compound, system, theory, remark, result
Si(111)–Si3N4 interface, "N vacancy (charge -1; 2.2 Å into the amorphous Si3N4 from the interface; nearest its centre are Si at 1.1 Å, Si at 1.6 Å and Si at 2.1 Å) in a stack", PBEsol on HSE06 geometries, atoms' shifts narrowly missed their lab check; one small model of the interface, "initial-state N 1s BE with the defect minus that without it, for one atom 3.4 Å from the defect center -1.14 eV; initial-state Si 2p BE with the defect minus that without it, for one atom 3.5 Å from the defect center -0.37 eV; initial-state N 1s BE with the defect minus that without it, for one atom 3.5 Å from the defect center -0.34 eV"
HfO2 layer on the (0001) surface of GaN, "N dangling bond (backed by three Ga) (charge +1; 0.9 Å into the GaN from the interface at the N face (000-1) of GaN; nearest its centre are N at 0.0 Å, O at 1.5 Å and Ga at 1.9 Å) in a stack", PBEsol on HSE06 geometries, atoms' shifts narrowly missed their lab check; one small model of the interface; the defect has rebonded away from its first site, "initial-state N 1s BE with the defect minus that without it, for one atom 0.0 Å from the defect center 1.75 eV; initial-state O 1s BE with the defect minus that without it, for one atom 1.5 Å from the defect center 1.57 eV; initial-state Ga 2p BE with the defect minus that without it, for one atom 1.9 Å from the defect center 0.08 eV; initial-state Ga 2p core-electron binding energy shift (ΔCEBE) induced by the defect on one atom lying 2.0 Å from its centre, the lower in value of 2 classes at that radius 0.21 eV; initial-state Ga 2p core-level shift (CLS) in binding energy due to the defect for a single atom at 2.0 Å from its centre (higher in value of 2 inequivalent sites there) 0.33 eV; initial-state N 1s BE with the defect minus that without it, for one atom 3.0 Å from the defect center 0.07 eV"